Computed values

## RuW$_2$N$_3$ (ruthenium tungsten nitride) (Cm, #8)
HSE06 results
remark: doubtful: it includes the strain energy of another functional's geometry
E$_{form}$: -0.1 eV/atom

## Nb-Ni-Sn compound NbNiSn (F-43m, #216), 3 GPa
LDA results
V/N: 17 Å^3/atom